oxygen vacancy (V_O) in low-density amorphous InGaZnO4 (ρ = 5.53 g/cm³) (168-atom sample no. 4, Fermi level at the conduction band minimum, against ½O2) was studied in DD-PBE0 (remark: a learned potential made the glass; not checked against measurements), where its ΔE_f of the most stable configuration among the sites, q = 0 equals 2.30 eV.
H_i in a-Ga2O3 (180-atom sample no. 5, Fermi level at the conduction band minimum, against ½H2) was studied in HSE06 (relaxed in HSE06) (remark: a learned potential made the glass; not checked against measurements; includes a lasting rearrangement of the glass), where its formation energy of the charge -1 defect at its most stable site as an OH group with two electrons trapped alongside equals -0.63 eV.
H at an interstitial site in amorphous In-Ga-Zn oxide (In:Ga:Zn = 1:1:4 at. ratio) (156-atom sample no. 3, Fermi level at the conduction band minimum, against ½H2) was studied in HSE06 (relaxed in HSE06) (remark: a learned potential made the glass; not checked against measurements), where its ΔE_f of the most stable configuration among the sites, q = +1 equals -0.90 eV, its ΔE_f(q = -1) at the lowest-energy site, with q = -1 limited to the hydride equals 0.63 eV and its formation energy of the charge -1 defect at its most stable site as an OH group with two electrons trapped alongside equals 0.46 eV.
Within HSE06, H at an interstitial site in amorphous In-Ga-Zn oxide (In:Ga:Zn = 1:1:2 at. ratio) (162-atom sample no. 4, Fermi level at the conduction band minimum, against ½H2) (remark: a learned potential made the glass; not checked against measurements; includes a lasting rearrangement of the glass) is found to have a formation energy of the charge -1 defect at its most stable site as an OH group with two electrons trapped alongside of -0.40 eV.
hydrogen interstitial (H_i) in amorphous In-Ga oxide with In:Ga = 1:1 (180-atom sample no. 3, Fermi level at the conduction band minimum, against ½H2) was studied in HISS (remark: a learned potential made the glass; not checked against measurements; includes a lasting rearrangement of the glass), where its formation energy of the charge -1 defect at its most stable site as an OH group with two electrons trapped alongside equals 0.23 eV.
Within HISS, an O vacancy in amorphous In-Ga-Zn oxide (In:Ga:Zn = 4:1:1) (174-atom sample no. 5, Fermi level at the conduction band minimum, against ½O2) (remark: a learned potential made the glass; not checked against measurements) is found to have a ΔE_f of the most stable configuration among the sites, q = 0 of 2.97 eV.
Within HISS, V_O in amorphous In-Ga-Zn-O (In:Ga:Zn = 1:3:2 at. ratio) (168-atom sample no. 4, Fermi level at the conduction band minimum, against ½O2) (remark: a learned potential made the glass; not checked against measurements; corrected for the glass's own relaxation) is found to have a ΔE_f of the most stable configuration among the sites, q = +2 of 3.33 eV and a ΔE_f of the most stable configuration among the sites, q = 0 of 2.48 eV.
Within HISS, H at an interstitial site in amorphous In-Ga-Zn oxide (In:Ga:Zn = 1:2:1 at. ratio) (171-atom sample no. 7, Fermi level at the conduction band minimum, against ½H2) (remark: a learned potential made the glass; not checked against measurements; includes a lasting rearrangement of the glass) is found to have a formation energy of the charge -1 defect at its most stable site as an OH group with two electrons trapped alongside of 0.07 eV.
Within DD-PBE0, V_O in amorphous In-Ga-Zn-O (In:Ga:Zn = 2:1:2 at. ratio) (161-atom sample no. 4, Fermi level at the conduction band minimum, against ½O2) (remark: a learned potential made the glass; not checked against measurements; corrected for the glass's own relaxation) is found to have a ΔE_f of the most stable configuration among the sites, q = +2 of 2.41 eV.
Within r2SCAN, H at an interstitial site in amorphous In-Ga-Zn oxide (In:Ga:Zn = 5:1:6 at. ratio) (162-atom sample no. 5, Fermi level at the conduction band minimum, against ½H2) (remark: a learned potential made the glass; not checked against measurements) is found to have a ΔE_f of the most stable configuration among the sites, q = +1 of -1.27 eV and a ΔE_f(q = -1) at the lowest-energy site, with q = -1 limited to the hydride of 0.73 eV.
interstitial H in amorphous In-Ga oxide (In:Ga = 1:5) (180-atom sample no. 7, Fermi level at the conduction band minimum, against ½H2) was studied in DD-PBE0 (remark: a learned potential made the glass; not checked against measurements; includes a lasting rearrangement of the glass), where its formation energy of the charge -1 defect at its most stable site as an OH group with two electrons trapped alongside equals -0.25 eV.
Within HSE06 (relaxed in HSE06), H at an interstitial site in amorphous In-Ga-Zn oxide (In:Ga:Zn = 1:3:6 at. ratio) (154-atom sample no. 8, Fermi level at the conduction band minimum, against ½H2) (remark: a learned potential made the glass; not checked against measurements; includes a lasting rearrangement of the glass) is found to have a formation energy of the charge -1 defect at its most stable site as an OH group with two electrons trapped alongside of 0.20 eV.